| compound | symmetry | functional | γ [mJ/(mol K²)] |
|---|---|---|---|
| SnPtMgLi | F-43m | PBEsol with the coupling to phonons | 3.36 |